When a substitutional Bi impurity at the Cu site in rhombohedral perovskite CuLaO3 (site fraction 1/8) is calculated with r2SCAN+SOC (remark: doubtful: it includes the strain energy of another functional's geometry), the substitution energy is 0.4 eV.

We ran GGA-PBEsol on Ge substituting for Ga (site 1 of 3) in In4Ga3P6As (R3m) (1 in 9) (remark: doubtful: it relaxed to a cell whose proportions differ from the given one's by over 8%) and found that its substitution energy is 1.1 eV.

We ran HSE06 on Cr substituting for Au in beta-Ti3Au (Pm-3n) (1 in 8) (remark: doubtful: it includes the strain energy of another functional's geometry) and found that its substitution energy is 3.6 eV.

We ran LDA on Te substituting for As in In4PAsSb2 (P3m1) (1 in 4) (remark: doubtful: it includes the strain energy of another functional's geometry) and found that its substitution energy is 0.2 eV.

We ran GGA-PBEsol on a substitutional Au impurity at the Pt site in cubic Ni4PtHf (F-43m) (site fraction 1/4) and found that its substitution energy is 0.4 eV.

We ran SevenNet-0 (machine-learned potential) on a substitutional S impurity at the O site in cubic ZrHf3O (Pm-3m) (site fraction 1/8) and found that its substitution energy is 3.1 eV.

We ran GGA-PBEsol on a substitutional Ag impurity at the Au site in hexagonal In3Au2Pd3 (P63/mcm) (site fraction 1/8) and found that its substitution energy is 0.1 eV.

We ran GGA-PBEsol on a substitutional Bi impurity at the Sb site (site 2 of 3) in tetragonal AlIn5Sb6 (P-4m2) (site fraction 1/24) and found that its substitution energy is 0.3 eV.

We ran GGA-PBEsol on a substitutional Na impurity at the Mg site in tetragonal In2MgPo4 (I-4) (site fraction 1/5) and found that its substitution energy is 0.7 eV.

When P substituting for S (site 3 of 3) in TiSnS2Se2 (Cm) (1 in 12) is calculated with mBEEF (remark: doubtful: it includes the strain energy of another functional's geometry), the substitution energy is 1.2 eV.

When a substitutional Sb impurity at the P site (site 3 of 4) in rhombohedral Ga3In5P4As4 (R3m) (site fraction 1/12) is calculated with HSE06, the substitution energy is 0.8 eV.

We ran PET-OMat-S (machine-learned potential) on a substitutional Ag impurity at the Sn site in hexagonal SnTi2 (P63/mmc) (site fraction 1/12) and found that its substitution energy is 1.3 eV.